First-principles data

Compound  Symmetry  Functional  Result
ZnP3  Pmmn, No. 59  r2SCAN  mean Bader basin volume (Zn) 14.3 Å³; mean Bader basin volume (P) 20.0 Å³
In3GaO6  Ia-3  r2SCAN  mean Bader basin volume (In) 12.2 Å³; mean Bader basin volume (Ga) 7.6 Å³; mean Bader basin volume (O) 13.0 Å³
Ta7Nb5  Immm  r2SCAN  mean Bader basin volume (Ta) 18.7 Å³; mean Bader basin volume (Nb) 17.2 Å³
PdPbTeO6  P-31c, No. 163  r2SCAN  mean Bader basin volume (Pb) 21.8 Å³; mean Bader basin volume (Pd) 11.1 Å³; mean Bader basin volume (Te) 8.8 Å³; mean Bader basin volume (O) 14.3 Å³